{"formula": "Cd-doped InSb (F-43m, 2.3×10²⁰ cm⁻³, 1.56% of In sites substituted)", "case": "periodic impurity array (q = 0), undoped r2SCAN+rVV10 latt. params., w/o SOC", "xc": "TASK on r2SCAN geometries", "remark": "not checked against measurements", "distance of the Fermi level below the top of the valence band when as many holes are added to the undoped host's rigid bands [eV]": 0.134, "Fermi-level density of states N(EF) for the same number of holes in rigid host bands [per eV per cm³]": 2.6e+21}
{"formula": "amorphous In-Ga oxide (In:Ga = 1:5)", "case": "In atom (bonded to 6 O at 2.08 to 2.23 Å), defect-free, quenched sample 4", "xc": "r2SCAN with semicore states", "remark": "such values missed their lab check, which had only other elements; a learned potential made the glass", "¹¹⁵In nuclear quadrupole coupling constant (C_Q) [MHz]": 158}